{"compound": "Bi2SO6(001) surface", "space_group": "C2/c, #15", "system": "d_slab = 11.7 Å", "method": "HISS", "electron affinity (EA) [eV]": 2.08}
{"compound": "ordered PbS0.5Se0.5(101) surface", "space_group": "P4/nmm, #129", "system": "d_slab = 12.3 Å", "method": "LDA", "electron affinity (EA) [eV]": 4.12}